Simulation summary

Formula	Space group	Case	Functional	Remark	Result
Na2Mg2SbP	P4/nmm	2 + 2 superlattice	GGA-PBEsol	-	elastic constant C$_{33}$ 61.43 GPa; elastic constant C$_{44}$ 14.98 GPa; isotropic Poisson ratio (VRH) 0.261; speed of sound (longitudinal, polycrystalline) 4.557 km/s; transverse sound velocity v$_{t}$ of the polycrystalline aggregate 2.591 km/s; elastic Debye temperature θ$_{D}$ 297.2 K
tetragonal CuGa$_{3}$P$_{2}$Se$_{2}$	P$\bar{4}$m2	-	WC	-	lowest zone-center optical phonon frequency (negative if imaginary) 53.03 cm⁻¹
Ca2Zr3O8	C2/m	-	r²SCAN	without LO-TO splitting	highest-frequency Γ mode without LO–TO splitting 644 cm⁻¹
Sr2CuInO3S	P4/nmm	+0.8% biaxial strain in the (001) plane	GGA-PBEsol	-	average volume per atom 16.0 Å³/atom
hexagonal Ti$_{3}$Co$_{2}$In$_{3}$	P$\bar{6}$2m	at the lattice parameters of Zr$_{3}$Co$_{2}$In$_{3}$	MACE-MPA-0 (machine-learned potential)	-	lowest zone-center optical phonon frequency (negative if imaginary) -65.30 cm⁻¹
tetragonal PbSnZn$_{2}$Te$_{4}$	I$\bar{4}$	-	BEEF-vdW	-	average electron effective mass 0.49 m_e
orthorhombic CaLaPdAg	Amm2	-	GGA-PBEsol	-	intrinsic resistivity at 300 K 27.2 μΩ-cm
rhombohedral ordered SrTe$_{0.25}$Se$_{0.75}$	R$\bar{3}$m	-	TASK	-	average electron effective mass 0.39 m_e